{"formula": "InN(10-10)/ScAl3N4(010) [wurtzite (11-20)] heterostructure", "xc": "r2SCAN+rVV10 with HSE06 band edges", "valence offset (film less substrate) [eV]": 0.823, "conduction offset (film less substrate) [eV]": -3.53}
{"formula": "Na2S(111)/MnTiO3(0001) heterostructure", "xc": "r2SCAN+rVV10 with HSE06 band edges", "valence offset (film less substrate) [eV]": -0.424, "conduction offset (film less substrate) [eV]": -0.194}
{"formula": "interface between Cr(110) and ZrO2(−111) (baddeleyite type)", "xc": "r2SCAN+rVV10", "spacing [Å]": 1.33}
{"formula": "PtO2(010)/Si(110) heterostructure", "xc": "r2SCAN+rVV10 with HSE06 band edges", "valence offset (film less substrate) [eV]": -0.256, "conduction offset (film less substrate) [eV]": 0.741}
{"formula": "P21/c As2Se3(010) on Ama2 Sr2SnS4(100)", "xc": "r2SCAN+rVV10 with HSE06 band edges", "valence offset (film less substrate) [eV]": 0.311, "conduction offset (film less substrate) [eV]": -1.31}
{"formula": "TiN(110) contact to 1L-phosphorene", "xc": "r2SCAN+rVV10", "remark": "the sheet didn't stay whole", "unrelaxed work of separation [J/m²]": 1.81, "spacing [Å]": 2.45, "work function of the contact [eV]": 3.06, "change of vacuum level on adding the sheet [eV]": 1.33}
{"formula": "Ge0.90625Si0.09375/Si0.0625Ge0.8125Sn0.125 heterostructure, strained to Ge (110)", "xc": "HSE06+SOC", "electron barrier from the first layer into the second [eV]": -0.104, "hole barrier from the first layer into the second [eV]": -0.255, "calculated first layer's gap [eV]": 0.749, "calculated second layer's gap [eV]": 0.390}
{"formula": "P-3m1 La2O3(0001) on P-31m SrSb2O6(11-20)", "xc": "r2SCAN+rVV10 with HSE06 band edges", "valence offset (film less substrate) [eV]": 1.42, "conduction offset (film less substrate) [eV]": 1.84}